DFT results

According to r²SCAN, MoRh3Ga2 [P4/mmm] (remark: without LO-TO splitting) has a top zone-centre optical mode of 241 cm^-1.
At the DD-RSH-CAM level, Al₃BP₃As [Pmm2] (+1.5% (001) biaxial strain) shows a calculated Eg of 1.58 eV.
According to vdW-DF3-opt1, Ti3InN [Pm-3m] (-1% biaxial strain in the (001) plane) has a calculated Eg of 0.00 eV.
According to r²SCAN, aluminum vanadium oxide (AlVO₄) [F-43m] (at p = 4.5 GPa) has a calculated Eg of 3.85 eV.